DFT results

Q: What does HSE06 give for a Cr atom occupying an Al lattice site (Cr_Al) in alpha-alumina (space group No. 167) (charge -1, spin 2, about C1 symmetry, nucleus: O with 3 Al at 1.81 to 1.93 Å and 1 Cr at 2.17 Å, 2.17 Å from the atom with the most spin)?
A: The ¹⁷O isotropic hyperfine coupling constant is -8.23 MHz, the uniaxial hyperfine constant b of the oxygen-17 nucleus (A∥ = a + 2b) is -1.03 MHz, the C_Q(¹⁷O) is 2.66 MHz, the EFG asymmetry (V_xx − V_yy)/V_zz is 0.62, the spin-up minus spin-down electron count in the atom's Voronoi cell is 0.044 electrons and the site-projected net spin of s character (PAW sphere) is 0.003 electrons.

Task: estimate the DD-PBE0 on HSE06 geometries result for a Mg atom occupying a Hf lattice site paired with a Nb atom occupying a Hf lattice site (Mg_Hf–Nb_Hf) in baddeleyite-type hafnium oxide (charge 0, spin 1/2, about C1 symmetry, nucleus: O with 3 Hf at 2.05 to 2.19 Å, 2.63 Å from the atom with the most spin) (remark: this charge is never the stable one).
Answer: ¹⁷O isotropic hyperfine coupling constant -14.6 MHz, uniaxial hyperfine constant b of the oxygen-17 nucleus (A∥ = a + 2b) -11.6 MHz and spin-up minus spin-down electron count in the atom's Voronoi cell 0.066 electrons

Task: estimate the DD-PBE0 on HSE06 geometries result for a Ge atom occupying a Zr lattice site paired with an O vacancy (Ge_Zr–V_O) in baddeleyite (zirconia) (charge -1, spin 1/2, on the O site with 3 Zr at a mean 2.09 Å, about C1 symmetry, nucleus: O with 3 Zr at 2.07 to 2.16 Å, 2.93 Å from the atom with the most spin).
Answer: ¹⁷O isotropic hyperfine coupling constant -14.2 MHz, uniaxial hyperfine constant b of the oxygen-17 nucleus (A∥ = a + 2b) -2.09 MHz, C_Q(¹⁷O) 0.85 MHz and spin-up minus spin-down electron count in the atom's Voronoi cell 0.024 electrons

Q: What does HSE06 give for an Au atom occupying a Hf lattice site (Au_Hf) in ordered Hf₀.₅Zr₀.₅O₂ (space group No. 7) (polar orthorhombic phase, Hf and Zr in alternate (001) planes, charge 0, spin 1/2, about C1 symmetry, nucleus: O with 1 Au at 2.04 Å, 2 Zr at 2.20 to 2.31 Å and 1 Hf at 2.29 Å, 2.85 Å from the atom with the most spin)?
A: The ¹⁷O isotropic hyperfine coupling constant is -7.54 MHz, the uniaxial hyperfine constant b of the oxygen-17 nucleus (A∥ = a + 2b) is -4.72 MHz, the C_Q(¹⁷O) is -7.00 MHz, the EFG asymmetry (V_xx − V_yy)/V_zz is 0.18, the spin-up minus spin-down electron count in the atom's Voronoi cell is 0.025 electrons and the site-projected net spin of s character (PAW sphere) is 0.001 electrons.

Task: estimate the HSE06 result for a S atom occupying an O lattice site (S_O) in beta-gallium oxide (space group No. 12) (charge +3, spin 1/2, on the O site with 3 Ga at a mean 1.91 Å, about C1 symmetry, nucleus: O with 3 Ga at 1.80 to 1.95 Å, 2.96 Å from the atom with the most spin) (remark: this charge is never the stable one).
Answer: ¹⁷O isotropic hyperfine coupling constant -6.95 MHz, uniaxial hyperfine constant b of the oxygen-17 nucleus (A∥ = a + 2b) -6.04 MHz, C_Q(¹⁷O) 6.55 MHz, EFG asymmetry (V_xx − V_yy)/V_zz 0.25, spin-up minus spin-down electron count in the atom's Voronoi cell 0.034 electrons and site-projected net spin of s character (PAW sphere) 0.001 electrons